First-principles data

| compound | case | method | remark | result |
|---|---|---|---|---|
| isolated slab with 5 metal-atom layers built from bulk ferroelectric Pca21 Hf$_{0.5}$Zr$_{0.5}$O$_{2}$ in the (111) orientation | polar axis: c, ordering: alternate Hf/Zr planes, surface substitution: O → 2 F, count on each face: 4 per 45 Å² cell | r2SCAN on r2SCAN+rVV10 geometries | not checked against measurements; includes the effect of the field from its faces' net charge | area-normalized excess energy ΔE/2A (average of both faces, relative to the crystal and free HF and H$_{2}$O at 0 K) -1.189 J/m2; energy with respect to the bulk monoclinic (P21/c) phase and isolated HF and H$_{2}$O molecules at 0 K -282.2 meV per cation |
| isolated slab with 6 metal-atom layers built from bulk ferroelectric Pca21 HfO$_{2}$ in the (001) orientation | polar axis [001], 1 H$_{2}$O added to each side of the 26 Å² surface cell, positive and negative refer to the as-cut polarization | HSE06 on r2SCAN+rVV10 geometries | not checked against measurements; the film left that phase as it relaxed, and what it became depends on the search | slab energy in excess of the bulk crystal and free H$_{2}$O at 0 K, divided by the total area of both surfaces 0.408 J/m2; formation energy relative to monoclinic P21/c bulk and gas-phase H$_{2}$O at 0 K 183.6 meV per cation |
| freestanding ZrO$_{2}$ membrane with (111) faces and 5 cation layers, derived from the cubic Fm-3m polymorph | 2 F in place of one O, substitution density 2 per 45 Å² on each surface | LDA on r2SCAN+rVV10 geometries | not checked against measurements; the film left that phase as it relaxed, and what it became depends on the search | area-normalized excess energy ΔE/2A (average of both faces, relative to the crystal and free HF and H$_{2}$O at 0 K) -0.323 J/m2; energy with respect to the bulk monoclinic (P21/c) phase and isolated HF and H$_{2}$O molecules at 0 K 4.8 meV per cation; magnitude of the vacuum-level step across the film 0.00 eV |